When In impurity in the Σ5 (001) twist GB of bcc Mo (areal solute density 1/0.99 nm⁻²) is calculated with r²SCAN (remark: not checked against measurements), the surface segregation energy from a substitutional site in bulk Mo, solute left at its as-cleaved site (negative if bound) is -2.18 eV.